Computed values

1. Hg3BrF (Imm2, #44): r2SCAN+rVV10 effective mass of electrons 0.20 m_e
2. lutetium dioxycarbonate (Lu2O2(CO3)) (Fmm2, #42): r²SCAN effective mass of electrons 1.20 m_e
3. ReNaKCl6 (P-31c, #163): r2SCAN+rVV10 effective mass of electrons 16.00 m_e
4. Fr2AsOF5 (I4mm, #107): r²SCAN effective mass of electrons 0.69 m_e
5. (NH4)3KCu2Cl8·4H2O (P-4, #81): r2SCAN+rVV10 effective mass of electrons 36.00 m_e
6. Cs2HgCl2F2 (I4/mmm): r2SCAN+rVV10 effective mass of electrons 0.58 m_e
7. InCuTlF6 (Imma, #74): r²SCAN effective mass of electrons 3.20 m_e
8. ferric borate (FeBO3) (P63/mmc, #194): r2SCAN+U effective mass of electrons 11.00 m_e
9. Ba3ScBi3 (Cmce): r2SCAN+rVV10 effective mass of electrons 2.20 m_e
10. Ba3CaSb2O9 (P-3m1): r²SCAN effective mass of electrons 0.33 m_e
11. BiTl2F5 (Immm, #71): r²SCAN effective mass of electrons 0.77 m_e
12. NdAgNa2I6 (R3, #146): r2SCAN+rVV10 effective mass of electrons 1.80 m_e